{"compound": "Sc3RhCo2Ge3", "space_group": "Amm2", "method": "HSE06", "remark": "doubtful: it includes the strain energy of another functional's geometry", "enthalpy of formation [eV/atom]": -0.76}
{"compound": "Zr6NO", "space_group": "No. 155", "system": "C replacing O (C_O), substitution level 1/4", "method": "MACE-MPA-0 (machine-learned potential)", "remark": "doubtful: a label or description may not fit the structure that was computed", "substitution energy [eV]": 3.94}